Simulation summary

r²SCAN+D3(BJ)-ATM gives C4H3N3 in Pc (ε_[001] = +3%, uniaxial) a hole conductivity effective mass (directional harmonic mean) of 5.326 m_e, an E_strain of 1.352 meV atom⁻¹ and a uniaxial tensile stress (negative in compression) of 1.292 GPa.
r²SCAN+rVV10 gives GeMg6O8 in Fm-3m ((001)-plane biaxial strain: +0.8%) (remark: doubtful) a hole conductivity effective mass (directional harmonic mean) of 1.246 m_e.